Simulation summary

According to mBEEF, C3H6N10O3 in P1 (8 GPa) has a calculated direct band gap of 1.708 eV.
According to TASK, YScC3N6 in Cm has a calculated direct band gap of 3.288 eV.
According to HSE06, HfSn3S6Se2 in P3m1 has a calculated direct band gap of 1.648 eV and a median photon energy of the optical transitions of 5.947 eV.
At the evGW0@PBEsol level, CaZnOTe in P6_3mc (using the SrZnOTe cell parameters) shows a calculated direct band gap of 2.778 eV.
According to DD-r2SCANH, C24H10F24N10Ir2 in P-1 has a calculated direct band gap of 6.444 eV.
At the HSE06 level, LiScPb2O6 in R3 shows a calculated direct band gap of 2.248 eV.
At the HSE06 level, GeSb4S7 in P-3m1 (+1.5% (0001) biaxial strain) shows a calculated direct band gap of 0.775 eV.
According to M06-SX, AuHg2AlS4 in I-42m has a calculated direct band gap of 1.182 eV.
At the GW (G₀W₀@r2SCAN) level, Ga7AlTeSe7 in P3m1 (at 2 GPa) shows a calculated direct band gap of 1.978 eV.
According to MS0, KGeBiI6 in P312 has a calculated direct band gap of 2.625 eV.
According to PBEsol, RbNaTa2O6 in Amm2 (using the KNaTa2O6 cell parameters) has a calculated direct band gap of 2.317 eV.
According to HSE06, Tl3AsTe3 in R3m has a calculated direct band gap of 0.161 eV.
At the HSE06 level, RbK2Cu3Sb2 in R-3m (using the RbK2Cu3As2 cell parameters) shows a calculated direct band gap of 1.692 eV, an isotropic shear modulus μ (Hill approximation) of 16.01 GPa, an E_VRH of 41.94 GPa, a single-crystal elastic constant C11 of 54.13 GPa, a single-crystal elastic constant C12 of 26.12 GPa and a single-crystal elastic constant C13 of 26.50 GPa.
According to evGW0@PBEsol, C6H8O4 in P1 (4 GPa) has a calculated direct band gap of 6.610 eV.
At the r2SCAN50 level, LiAuH2 in R-3m shows a calculated direct band gap of 3.528 eV.
At the r2SCAN+rVV10 level, R-13 in Cmc2_1 (4.5 GPa) shows a calculated direct band gap of 7.169 eV.
According to PBEsol+D3, BaCaPb in Pnma (1 GPa) has a calculated direct band gap of 0.282 eV.
At the SCAN+rVV10 level, Sr2TeCl2 in R-3m shows a calculated direct band gap of 3.430 eV.
According to HSE06, Hg3CdS2Se2 in Cmm2 (on the lattice of Hg3ZnS2Se2) has a calculated direct band gap of 0.583 eV and a median photon energy of the optical transitions of 4.413 eV.
At the rVV10 level, carbonyl sulphide in R3m (8 GPa) shows a calculated direct band gap of 3.759 eV.
At the ωB97X level, Zr2SiGeO8 in I-4m2 shows a calculated direct band gap of 12.16 eV and a median photon energy of the optical transitions of 16.86 eV.
At the r2SCAN level, K4CdCl6 in R-3c (+3% biaxial strain in the (0001) plane) shows a calculated direct band gap of 4.812 eV.
According to LDA, bismuth indate in Pcca has a calculated direct band gap of 1.379 eV.
According to GW (G₀W₀@PBE), GaAlPAs in P3m1 has a calculated direct band gap of 1.743 eV.
At the HSE06+D3 level, C6H12 in P2_1/c (2 GPa) shows a calculated direct band gap of 8.567 eV.
According to HSE06+D3(BJ), romarchite (tin(II) oxide) has a calculated direct band gap of 2.604 eV. Experiment gives it a smallest direct gap of 2.5 eV.
At the PBEsol level, Sn3Ge5Te8 in Cm shows a calculated direct band gap of 0.200 eV.
At the evGW@r2SCAN level, C3H5NTe2 in P-1 (at 4 GPa) shows a calculated direct band gap of 3.014 eV.
According to vdW-DF3-opt2, Pb6STe5 in C2/m has a calculated direct band gap of 0.710 eV.
According to HSE06, davemaoite (monocalcium silicate) in Pm-3m (6 GPa) has a calculated direct band gap of 7.314 eV and a directionally averaged hole effective mass (harmonic mean) of 0.846 m₀.
At the HSE06+D3(BJ) level, C18H10Cl2 in P-1 shows a calculated direct band gap of 1.798 eV and a directionally averaged hole effective mass (harmonic mean) of 3.264 m₀.
At the HSE06 level, InAl5P2As4 in Cm (using the InAl5P2Sb4 cell parameters) shows a calculated direct band gap of 1.297 eV.